[DFT-r2SCAN] As1 Ru1 Se1 [#4], C dopant on an As site (C_As) (site 1 of 2), site fraction 1/12: substitution energy = 3.85 eV
[DFT-r2SCAN] HfZr3Bi4 [Pmmn], Ta substituting for Hf, 1 in 4 (remark: doubtful: it includes the strain energy of another functional's geometry): substitution energy = 1.24 eV
[r2SCAN-L] Ca1 Co1 Ru1 Si2 [#119], Pt dopant on a Co site (Pt_Co), site fraction 1/5 (remark: doubtful: it includes the strain energy of another functional's geometry): substitution energy = -1.20 eV
[MACE-MPA-0 (machine-learned potential)] Fe4CoNi3 [I4/mmm], Pt substituting for Ni (next to 2 Co, 8 Fe and 2 Ni), 1 in 12: substitution energy = -0.30 eV
[DFT-HSE06] Al3 Cu2 Ni1 Zr3 [#157], Zn dopant on a Cu site (Zn_Cu), site fraction 1/6: substitution energy = -0.18 eV
[mBEEF] Ag1 Al4 Cu2 [#166], Hg dopant on an Al site (Hg_Al) (next to 12 Al), site fraction 1/16 (remark: doubtful: it includes the strain energy of another functional's geometry): substitution energy = 0.38 eV
[DFT-PBEsol] NbPt6In [P4/mmm], Sc substituting for Nb, 1 in 4: substitution energy = -1.70 eV
[BEEF-vdW] ordered Hf0.75Zr0.25O2 [#6], F dopant on an O site (F_O) (site 2 of 8), site fraction 1/16 (remark: doubtful: it includes the strain energy of another functional's geometry): substitution energy = 1.08 eV
[MACE-MPA-0 (machine-learned potential)] C5 Mo1 Ta2 Zr2 [#8], P dopant on a C site (P_C) (next to 6 Ta), site fraction 1/15: substitution energy = 0.59 eV
[DFT-HSE06] ordered Ge0.5Si4.5C [#25], Pb dopant on a Si site (Pb_Si) (site 2 of 9), site fraction 1/36: substitution energy = 2.30 eV
[PET-OMat-S (machine-learned potential)] ordered Sn0.625Ge0.375O [#25], Pb dopant on a Sn site (Pb_Sn) (site 4 of 5), site fraction 1/10 (remark: doubtful: it includes the strain energy of another functional's geometry): substitution energy = 0.33 eV
[DFT-r2SCAN] Al1 Ga1 La1 [#194], In dopant on an Al site (In_Al), site fraction 1/8: substitution energy = -0.01 eV